Calculated properties

| Formula | Case | Theory | Remark | Result |
|---|---|---|---|---|
| interstitial H in amorphous In-Ga oxide (In:Ga = 1:5) | 180-atom sample no. 3 | HISS + transition-state theory with r2SCAN prefactors | a learned potential made the glass; the activation energy is too high, to judge by measurements; the highest saddle's energy is only estimated | log10 diffusion coefficient (cm²/s) of the defect with charge +1 at T = 100 °C -24.5; log10 diffusion coefficient (cm²/s) of the defect with charge +1 at T = 200 °C -19.4; log10 diffusion coefficient (cm²/s) of the defect with charge +1 at T = 300 °C -16.0; log10 diffusion coefficient (cm²/s) of the defect with charge +1 at T = 400 °C -13.7 |
| V_O in a-In-Ga-Zn-O (In:Ga:Zn = 1:1:4) | structure 3, 156 atoms per cell | r2SCAN + transition-state theory | a learned potential made the glass; not checked against measurements | log10 defect diffusivity (cm²/s), 100 °C, EF at conduction band minimum, trapping at q = 0 -19.1; log10 defect diffusivity (cm²/s), 200 °C, EF at conduction band minimum, trapping at q = 0 -15.3; log10 defect diffusivity (cm²/s), 300 °C, EF at conduction band minimum, trapping at q = 0 -12.8; log10 defect diffusivity (cm²/s), 400 °C, EF at conduction band minimum, trapping at q = 0 -11.1 |
| an O vacancy in amorphous In-Ga-Zn oxide (In:Ga:Zn = 2:1:2) | 161-atom sample no. 3 | DD-PBE0 + transition-state theory with r2SCAN prefactors | a learned potential made the glass; not checked against measurements | log10 diffusion coefficient (cm²/s) of the defect with charge +2 at T = 100 °C -20.2; log10 diffusion coefficient (cm²/s) of the defect with charge +2 at T = 200 °C -16.3; log10 diffusion coefficient (cm²/s) of the defect with charge +2 at T = 300 °C -13.7; log10 diffusion coefficient (cm²/s) of the defect with charge +2 at T = 400 °C -12.0 |
| interstitial H in amorphous InGaZnO4 of low density (5.53 g/cm³) | 168-atom sample no. 7 | r2SCAN + transition-state theory | a learned potential made the glass; the activation energy is too high, to judge by measurements | log10 defect diffusivity (cm²/s), 100 °C, EF at conduction band minimum, trapping at q = -1 -16.3; log10 defect diffusivity (cm²/s), 200 °C, EF at conduction band minimum, trapping at q = -1 -13.1; log10 defect diffusivity (cm²/s), 300 °C, EF at conduction band minimum, trapping at q = -1 -11.1; log10 defect diffusivity (cm²/s), 400 °C, EF at conduction band minimum, trapping at q = -1 -9.6 |
| a-In-Ga-Zn-O (In:Ga:Zn = 2:3:1) containing an H_i defect | mean value over samples | DD-PBE0 + transition-state theory with r2SCAN prefactors | a learned potential made the glass; the activation energy is too high, to judge by measurements | log10 diffusion coefficient (cm²/s) of the defect with charge +1 at T = 100 °C -19.7; log10 diffusion coefficient (cm²/s) of the defect with charge +1 at T = 200 °C -15.9; log10 diffusion coefficient (cm²/s) of the defect with charge +1 at T = 300 °C -13.4; log10 diffusion coefficient (cm²/s) of the defect with charge +1 at T = 400 °C -11.6 |
| an O vacancy in amorphous In-Zn oxide (In:Zn = 1:1) | 162-atom sample no. 2 | r2SCAN + transition-state theory | a learned potential made the glass; not checked against measurements | log10 defect diffusivity (cm²/s), 100 °C, EF at conduction band minimum, trapping at q = 0 -20.3; log10 defect diffusivity (cm²/s), 200 °C, EF at conduction band minimum, trapping at q = 0 -16.5; log10 defect diffusivity (cm²/s), 300 °C, EF at conduction band minimum, trapping at q = 0 -14.1; log10 defect diffusivity (cm²/s), 400 °C, EF at conduction band minimum, trapping at q = 0 -12.4 |
| hydrogen interstitial defect in a-In-Ga-O, In/Ga = 1/1 | structure 8, 180 atoms per cell | DD-PBE0 + transition-state theory with r2SCAN prefactors | a learned potential made the glass; the activation energy is too high, to judge by measurements | log10 diffusion coefficient (cm²/s) of the defect with charge +1 at T = 100 °C -21.8; log10 diffusion coefficient (cm²/s) of the defect with charge +1 at T = 200 °C -17.3; log10 diffusion coefficient (cm²/s) of the defect with charge +1 at T = 300 °C -14.4; log10 diffusion coefficient (cm²/s) of the defect with charge +1 at T = 400 °C -12.3 |
| hydrogen interstitial defect in a-In-Zn-O, In/Zn = 1/5 | structure 3, 150 atoms per cell | DD-PBE0 + transition-state theory with r2SCAN prefactors | a learned potential made the glass; the activation energy is too high, to judge by measurements | log10 diffusion coefficient (cm²/s) of the defect with charge +1 at T = 100 °C -16.8; log10 diffusion coefficient (cm²/s) of the defect with charge +1 at T = 200 °C -13.4; log10 diffusion coefficient (cm²/s) of the defect with charge +1 at T = 300 °C -11.3; log10 diffusion coefficient (cm²/s) of the defect with charge +1 at T = 400 °C -9.9 |
| interstitial H in amorphous In-Ga-Zn oxide (In:Ga:Zn = 1:3:6) | 154-atom sample no. 2 | DD-PBE0 + transition-state theory with r2SCAN prefactors | a learned potential made the glass; the activation energy is too high, to judge by measurements | log10 diffusion coefficient (cm²/s) of the defect with charge +1 at T = 100 °C -18.1; log10 diffusion coefficient (cm²/s) of the defect with charge +1 at T = 200 °C -14.4; log10 diffusion coefficient (cm²/s) of the defect with charge +1 at T = 300 °C -12.0; log10 diffusion coefficient (cm²/s) of the defect with charge +1 at T = 400 °C -10.3 |
| an O vacancy in amorphous In-Ga-Zn oxide (In:Ga:Zn = 2:1:3) | 162-atom sample no. 2 | HSE06 + transition-state theory with r2SCAN prefactors | a learned potential made the glass; not checked against measurements; corrected for the glass's own relaxation | log10 diffusion coefficient (cm²/s) of the defect with charge +2 at T = 100 °C -12.7; log10 diffusion coefficient (cm²/s) of the defect with charge +2 at T = 200 °C -10.1; log10 diffusion coefficient (cm²/s) of the defect with charge +2 at T = 300 °C -8.4; log10 diffusion coefficient (cm²/s) of the defect with charge +2 at T = 400 °C -7.3 |
| vacant O site in amorphous Ga–Zn oxide (Ga:Zn = 1:2) | structure 5, 156 atoms per cell | r2SCAN + transition-state theory | a learned potential made the glass; not checked against measurements | log10 defect diffusivity (cm²/s), 100 °C, EF at conduction band minimum, trapping at q = 0 -19.8; log10 defect diffusivity (cm²/s), 200 °C, EF at conduction band minimum, trapping at q = 0 -15.6; log10 defect diffusivity (cm²/s), 300 °C, EF at conduction band minimum, trapping at q = 0 -12.8; log10 defect diffusivity (cm²/s), 400 °C, EF at conduction band minimum, trapping at q = 0 -10.9 |
| vacant O site in amorphous In–Zn oxide (In:Zn = 1:3) | structure 6, 153 atoms per cell | HSE06 + transition-state theory with r2SCAN prefactors | a learned potential made the glass; not checked against measurements; corrected for the glass's own relaxation | log10 diffusion coefficient (cm²/s) of the defect with charge +2 at T = 100 °C -19.2; log10 diffusion coefficient (cm²/s) of the defect with charge +2 at T = 200 °C -15.1; log10 diffusion coefficient (cm²/s) of the defect with charge +2 at T = 300 °C -12.5; log10 diffusion coefficient (cm²/s) of the defect with charge +2 at T = 400 °C -10.8 |
| a-In-Ga-Zn-O (In:Ga:Zn = 3:1:2) containing an H_i defect | structure 4, 168 atoms per cell | HSE06 (relaxed in HSE06) + transition-state theory with r2SCAN prefactors | a learned potential made the glass; the activation energy is too high, to judge by measurements | log10 diffusion coefficient (cm²/s) of the defect with charge +1 at T = 100 °C -17.5; log10 diffusion coefficient (cm²/s) of the defect with charge +1 at T = 200 °C -14.0; log10 diffusion coefficient (cm²/s) of the defect with charge +1 at T = 300 °C -11.7; log10 diffusion coefficient (cm²/s) of the defect with charge +1 at T = 400 °C -10.1 |
| hydrogen interstitial defect in a-In-Zn-O, In/Zn = 2/1 | structure 3, 168 atoms per cell | r2SCAN + transition-state theory | a learned potential made the glass; the activation energy is too high, to judge by measurements | log10 diffusion coefficient (cm²/s) of the defect with charge +1 at T = 100 °C -22.8; log10 diffusion coefficient (cm²/s) of the defect with charge +1 at T = 200 °C -18.5; log10 diffusion coefficient (cm²/s) of the defect with charge +1 at T = 300 °C -15.6; log10 diffusion coefficient (cm²/s) of the defect with charge +1 at T = 400 °C -13.5 |
| hydrogen interstitial defect in a-In-Zn-O, In/Zn = 1/2 | structure 7, 156 atoms per cell | DD-PBE0 + transition-state theory with r2SCAN prefactors | a learned potential made the glass; the activation energy is too high, to judge by measurements; a lower path may be missing | log10 diffusion coefficient (cm²/s) of the defect with charge +1 at T = 100 °C -17.5; log10 diffusion coefficient (cm²/s) of the defect with charge +1 at T = 200 °C -14.0; log10 diffusion coefficient (cm²/s) of the defect with charge +1 at T = 300 °C -11.7; log10 diffusion coefficient (cm²/s) of the defect with charge +1 at T = 400 °C -10.1 |
| hydrogen interstitial defect in a-Ga-Zn-O, Ga/Zn = 2/1 | structure 7, 168 atoms per cell | HSE06 (relaxed in HSE06) + transition-state theory with r2SCAN prefactors | a learned potential made the glass; the activation energy is too high, to judge by measurements | log10 defect diffusivity (cm²/s), 100 °C, EF at conduction band minimum, trapping at q = -1 -17.1; log10 defect diffusivity (cm²/s), 200 °C, EF at conduction band minimum, trapping at q = -1 -13.9; log10 defect diffusivity (cm²/s), 300 °C, EF at conduction band minimum, trapping at q = -1 -11.8; log10 defect diffusivity (cm²/s), 400 °C, EF at conduction band minimum, trapping at q = -1 -10.2 |